DFT results

Compound  Symmetry  Theory  Volumetric mass density [g/cc]  Formation energy with respect to competing phases [meV per atom]  Atomisation energy per atom [eV per atom]  Density of states at the Fermi energy [per eV per atom]
BaRu2Sn2  Fddd  r2SCAN  7.59  150  4.50  0.12